ωB97M-V/SMD//B3LYP-D4 gives the aqueous cleavage of the Si-O bond of Si(OH)3-OSi(OH)3 (a cluster model of SiO2) by water (6 further explicit waters, in pure water, associative path) (remark: this method missed its lab check) an electronic energy of the third intermediate relative to the separated reactants (adduct) of -16.4 kJ/mol, an electronic energy of the fourth transition state relative to the separated reactants (Si-O breaks) of -13.0 kJ/mol and an electronic energy of the product complex relative to the separated reactants of -57.0 kJ/mol.
ωB97M-V/SMD//B3LYP-D4 predicts that the aqueous cleavage of the Si-N bond of Si(NH2)2(OH)-NHSiH3 (a cluster model of silicon nitride) by HF (6 further explicit waters, etchant at 1 mol/L, associative path) (remark: this method missed its lab check) has an electronic energy of the third intermediate relative to the separated reactants (adduct) of -137.5 kJ/mol, an electronic energy of the fourth transition state relative to the separated reactants (Si-F forms) of -102.8 kJ/mol, an electronic energy of the fourth intermediate relative to the separated reactants (adduct) of -154.9 kJ/mol, an electronic energy of the fifth transition state relative to the separated reactants (H transfer) of -111.9 kJ/mol, an electronic energy of the fifth intermediate relative to the separated reactants (adduct) of -116.2 kJ/mol and an electronic energy of the sixth transition state relative to the separated reactants (H transfer) of -111.7 kJ/mol.
ωB97M-V/SMD//B3LYP-D4 gives Si-O bond cleavage of the [SiF3-OAl(OH)3]⁻ cluster (model of Al silicate) by HF (aq) (3 further explicit waters, etchant at 1 mol/L, associative path) (remark: this method missed its lab check; includes the metal's uptake of water; the metal may hold too few waters; forms with a further bridge, which can be much lower, were left out) an electronic energy of the third intermediate relative to the separated reactants (adduct) of -89.5 kJ/mol, an electronic energy of the fourth transition state relative to the separated reactants (H transfer) of -81.8 kJ/mol, an electronic energy of the fourth intermediate relative to the separated reactants (adduct) of -84.5 kJ/mol, an electronic energy of the fifth transition state relative to the separated reactants (Si-O breaks) of -55.3 kJ/mol and an electronic energy of the product complex relative to the separated reactants of -70.9 kJ/mol.
ωB97M-V/SMD//B3LYP-D4 predicts that the cleavage of the Si–N bond in the silicon nitride model cluster Si(NHSiH3)2(NH2)-NHSiH3 by aqueous HF2⁻ in the presence of NH4⁺ (3 further explicit waters, etchant at 1 mol/L, its parts already together, associative path) (remark: this method missed its lab check) has an electronic energy of the third intermediate relative to the separated reactants (adduct) of -80.4 kJ/mol, an electronic energy of the fourth transition state relative to the separated reactants (Si-N breaks) of -64.9 kJ/mol and an electronic energy of the product complex relative to the separated reactants of -120.4 kJ/mol.
ωB97M-V/SMD//B3LYP-D4 predicts that aqueous-phase scission of the silicon–nitrogen bond in SiF3-N(CH3)2 (a molecular model for SiCN) by the HF2⁻ ion (3 further explicit waters, etchant at 1 mol/L, associative path) (remark: this method missed its lab check) has an electronic energy of the third intermediate relative to the separated reactants (adduct) of -201.9 kJ/mol, an electronic energy of the fourth transition state relative to the separated reactants (Si-N breaks) of -131.3 kJ/mol and an electronic energy of the product complex relative to the separated reactants of -211.6 kJ/mol.
ωB97M-V/SMD//B3LYP-D4 predicts that the aqueous-phase reaction of F⁻ with the gallium silicate model cluster SiF3–OGa(OH)2(H2O) that breaks the Si–O bond (3 further explicit waters, etchant at 1 mol/L, associative path) (remark: this method missed its lab check; includes the metal's uptake of water; the metal may hold too few waters; forms with a further bridge, which can be much lower, were left out) has an electronic energy of the third intermediate relative to the separated reactants (adduct) of -132.1 kJ/mol, an electronic energy of the fourth transition state relative to the separated reactants (H transfer) of -99.4 kJ/mol, an electronic energy of the fourth intermediate relative to the separated reactants (adduct) of -120.2 kJ/mol, an electronic energy of the fifth transition state relative to the separated reactants (Si-O breaks) of -91.6 kJ/mol and an electronic energy of the product complex relative to the separated reactants of -106.5 kJ/mol.
ωB97M-V/SMD//B3LYP-D4 predicts that the wet-etch scission of the Si-O linkage of the low-k or silane-monolayer model cluster Si(C(CH3)3)(OH)2-OSiH3 by HF in the presence of H3O⁺ (3 further explicit waters, etchant at 1 mol/L, its parts already together, associative path) (remark: this method missed its lab check) has an electronic energy of the third intermediate relative to the separated reactants (adduct) of -33.3 kJ/mol, an electronic energy of the fourth transition state relative to the separated reactants (Si-O breaks) of -27.2 kJ/mol and an electronic energy of the product complex relative to the separated reactants of -65.2 kJ/mol.
ωB97M-V/SMD//B3LYP-D4 gives the aqueous cleavage of the Ge-O bond of Ge(OH)3-OSiH3 (a cluster model of SiGe's oxide) by oxalic acid (3 further explicit waters, etchant at 1 mol/L, associative path) (remark: this method missed its lab check) an electronic energy of the third intermediate relative to the separated reactants (adduct) of -81.2 kJ/mol, an electronic energy of the fourth transition state relative to the separated reactants (H transfer) of -66.5 kJ/mol, an electronic energy of the fourth intermediate relative to the separated reactants (adduct) of -71.5 kJ/mol, an electronic energy of the fifth transition state relative to the separated reactants (H transfer) of -55.6 kJ/mol, an electronic energy of the fifth intermediate relative to the separated reactants (adduct) of -60.4 kJ/mol and an electronic energy of the sixth transition state relative to the separated reactants (H transfer) of -43.7 kJ/mol.